DFT results

| formula | symmetry | case | functional | remark | result | measured |
|---|---|---|---|---|---|---|
| In$_{5}$P$_{2}$As$_{2}$Sb | Cm | - | PBEsol | - | mean atomic volume 28.2 Å3/atom | - |
| Au$_{2}$Cu$_{3}$ | R-3m | (0001) face, 14.3 Å film | PBEsol | - | density of electronic states g(E) within roughly 0.2 eV on either side of the Fermi level 0.321 states/eV per atom | - |
| SrMg2PtGe | I4mm | Ag substituting for Mg, 1 in 10 | r2SCAN+rVV10 | - | substitution energy 0.82 eV | - |
| NaLi$_{2}$AsO$_{4}$ | Pmn2$_{1}$ | (010) face, 10.4 Å film | PBEsol | - | surface energy γ 0.43 J m⁻² | - |
| CdSn$_{2}$ZnTe$_{4}$ | P-1 | - | PET-OMAD-S (machine-learned potential) | - | mean atomic volume 27.6 Å3/atom | - |
| Ba$_{2}$Mg$_{6}$Sn$_{3}$ | P-62m | (10-10) face, 22.7 Å film | r2SCAN | - | work function φ 3.01 eV | - |
| HgO | P3$_{2}$21 | Hg-site Cu, 1 in 12 | HSE06+D3 | - | calculated largest eigenvalue gap in the neighborhood of the Fermi level 2.322 eV; calculated HOMO-LUMO gap 2.322 eV; net μ$_{spin}$ per cell 1 μ_B; maximum spin magnetic moment on a single atom 0.729 μ_B | undoped HgO (montroydite, Pnma): band gap = 1.9 eV |
| Tl2ReCl6 | Fm-3m | (111) surface, 16.9 Å film | HSE06 | not the ground state | electron affinity (EA) 4.14 eV | - |
| Nb$_{4}$CrN$_{5}$ | I4/m | (100) face, 3.4 Å film | HSE06 | doubtful: the result may have an error that comes from the set-up or the analysis | maximum spin magnetic moment on a single atom 2.933 μ_B | - |
| palmierite-type Sr$_{3}$V$_{2}$O$_{8}$ | - | vanadium-site Ce, 1 in 4 | DD-r2SCANH | doubtful: differences from other cells or methods may come from unequal k-meshes, smearings or other settings | calculated largest eigenvalue gap in the neighborhood of the Fermi level 2.487 eV; net μ$_{spin}$ per cell 0.500 μ_B; maximum spin magnetic moment on a single atom 0.156 μ_B | undoped Sr3V2O8 (rhombohedral, R-3m): optical gap = 3.85 eV (fundamental absorption boundary, optical absorption) |
| HfNbSn | I4/mmm | (001) face, 22.7 Å film | LDA | doubtful: it includes the strain energy of another functional's geometry | surface energy γ 1.30 J m⁻² | - |
| Mn$_{2}$FeNi | I-4m2 | - | PBEsol | doubtful | polycrystalline longitudinal sound velocity 6.373 km s⁻¹; polycrystalline transverse sound velocity 3.838 km s⁻¹; Debye temperature Θ$_{D}$ from the average sound velocity 573.2 K | - |
| Y$_{5}$Sc$_{3}$As$_{8}$ | R-3m | neutral Y-site vacancy (site 2 of 3), 32-atom cell, from the pure elements | PBEsol | - | E$_{form}$ 6.31 eV | - |
| Ba4Zn2AgAl | Pmm2 | - | r2SCAN | - | mean separation ⟨d⟩ between silver and its 2 closest neighbors 2.644 angstrom | - |
| Pd5Zn | C2/m | - | SG4 | - | density of electronic states g(E) within roughly 0.4 eV on either side of the Fermi level 1.140 states/eV per atom | - |
| Y$_{4}$N$_{2}$Te$_{3}$ | C2/m | (010) face, 6.1 Å film | HLE16 | - | ionization energy 4.75 eV | - |
| HfGeO$_{4}$ | P2$_{1}$2$_{1}$2 | - | PBEsol | - | heat of formation -2.64 eV/atom | - |
| La2Fe2Al2C | C2/m | - | BEEF-vdW | doubtful: it includes the strain energy of another functional's geometry | heat of formation -0.28 eV/atom | - |
| MgMnCu$_{2}$S$_{4}$ | I-42m | - | LDA | - | density of electronic states g(E) within roughly 0.2 eV on either side of the Fermi level 0.377 states/eV per atom; spin polarization ratio near the Fermi energy 96.54 %; maximum spin magnetic moment on a single atom 3.386 μ_B | - |
| SrCaRhGa | - | (11-20) film, about 11 Å thick (on the ordered crystal's own axes), with Sn for the outermost Ga | r2SCAN | - | work function φ 3.27 eV | - |
| Ba$_{6}$Ni$_{5}$O$_{15}$ | R32 | - | AM05 | - | calculated HOMO-LUMO gap 0.033 eV | - |
| La$_{3}$ScSn$_{12}$ | P4/mmm | neutral Sn-site vacancy (site 5 of 5), 32-atom cell, from the pure elements | r2SCAN | - | E$_{form}$ 0.27 eV | - |
| Ga$_{3}$Al$_{2}$As$_{3}$Sb$_{2}$ | C2 | As-site Se (next to 4 Al), 1 in 9 | MS0 | doubtful: it includes the strain energy of another functional's geometry | substitution energy 0.52 eV | - |
| TlCdSb | - | (010) film, about 10 Å thick, with Hg for the outermost Tl | r2SCAN | - | calculated VBM–CBM gap 0.00 eV | - |
| Ir$_{5}$Al$_{6}$ | Immm | (001) face, 6.3 Å film | r2SCAN | - | work function φ 4.82 eV | - |
| MgCd$_{5}$Se$_{2}$Te$_{4}$ | P3m1 | Te-site As (site 3 of 4), 1 in 12 | HSE06 | - | calculated largest eigenvalue gap in the neighborhood of the Fermi level 1.155 eV; calculated HOMO-LUMO gap 0.000 eV | - |
| Pb$_{4}$CdSe$_{2}$Te$_{3}$ | Cm | Se-site S (next to 3 Cd and 3 Pb), 1 in 6 | LDA | doubtful: it includes the strain energy of another functional's geometry | substitution energy -0.10 eV | - |
| Rb$_{2}$Sb$_{2}$SSe$_{3}$ | P1 | Rb-site K (next to 1 S and 5 Se), 1 in 8 | r2SCAN | - | calculated largest eigenvalue gap in the neighborhood of the Fermi level 1.727 eV; calculated HOMO-LUMO gap 1.727 eV | - |
| TiBi$_{4}$ | C2/c | - | HSE06 | - | calculated VBM–CBM gap 0.00 eV | - |
| Sc$_{4}$GeC$_{2}$Bi | P-6m2 | neutral C-site vacancy, 32-atom cell | r2SCAN | - | mean outward NN displacement Δr around the defect 0.093 angstrom; maximum host-atom displacement 0.341 angstrom | - |
| Rb$_{2}$KVOF$_{5}$ | I4mm | Rb-site Na, 1 in 6 | PBEsol | - | net μ$_{spin}$ per cell 3.001 μ_B; maximum spin magnetic moment on a single atom 0.996 μ_B | - |
| Ti$_{2}$RhC | R-3m | (11-20) face, 7.4 Å film | r2SCAN | - | density of electronic states g(E) within roughly 0.2 eV on either side of the Fermi level 0.695 states/eV per atom | - |